First-principles data

Q: What does transition-state theory on r2SCAN+rVV10 give for the reaction In(CH3)3(g) → In(CH3)2* + CH3* (dissociative adsorption) at two neighbouring rebonded atoms at a step's foot (bare Si and bare Si) on Si(001)-(2×1):H surface with SB steps of the rebonded type, bare only at the reaction site (periodic surface cell, 4.73 nm²) (remark: this method missed its lab check on barriers; a barrierless path may exist; a lower path may exist)?
A: The log10 of the rate of crossing the barrier in s⁻¹ (from the gas at 1 Torr, per free site, 600 °C) is 4.0, the log10 of the rate of crossing the barrier in s⁻¹ (from the gas at 1 Torr, per free site, 800 °C) is 3.6, the log10 of the rate of crossing the barrier in s⁻¹ (from the gas at 1 Torr, per free site, 1000 °C) is 3.4, the log10 of the rate constant of crossing the barrier in s⁻¹ (from the adsorbed state, 400 °C) is 10.2, the log10 of the rate constant of crossing the barrier in s⁻¹ (from the adsorbed state, 600 °C) is 10.7 and the log10 of the rate constant of crossing the barrier in s⁻¹ (from the adsorbed state, 800 °C) is 11.1.

Q: What does transition-state theory on HSE06-D3(BJ)//r2SCAN+rVV10 with a ωB97M-V cluster correction give for the reaction SiH3Cl(g) → SiH2Cl* + H* (dissociative adsorption; SiH2Cl goes to the Ge atom and H to the Sn atom) at the two atoms of one dimer (bare Ge and bare Sn) on otherwise H-covered Ge(001)-2×1 (2.56 nm² cell) (remark: r2SCAN+rVV10 missed its lab check on barriers)?
A: The log10 of the rate of crossing the barrier in s⁻¹ (from the gas at 1 Torr, per free site, 300 °C) is -3.3, the log10 of the rate of crossing the barrier in s⁻¹ (from the gas at 1 Torr, per free site, 400 °C) is -2.6, the log10 of the rate of crossing the barrier in s⁻¹ (from the gas at 1 Torr, per free site, 500 °C) is -2.0, the log10 of the rate constant of crossing the barrier in s⁻¹ (from the adsorbed state, 300 °C) is 2.1, the log10 of the rate constant of crossing the barrier in s⁻¹ (from the adsorbed state, 400 °C) is 3.5 and the log10 of the rate constant of crossing the barrier in s⁻¹ (from the adsorbed state, 500 °C) is 4.6.